We ran r²SCAN on GaAsO$_4$ (gallium arsenate) (Cmmm) and found that its calculated min. direct gap is 1.577 eV. We ran HSE06 on HfTiO$_4$ (hafnium titanate) (P2$_1$/m) and found that its calculated min. direct gap is 4.489 eV. When cubic thallium hexafluorosilicate (Fm$\bar{3}$m) is calculated with WC, the calculated min. direct gap is 4.942 eV. When Y2Ga2Al3As7 (R3m) (on the lattice of In2Ga2Al3As7) is calculated with HSE06, the calculated min. direct gap is 1.740 eV.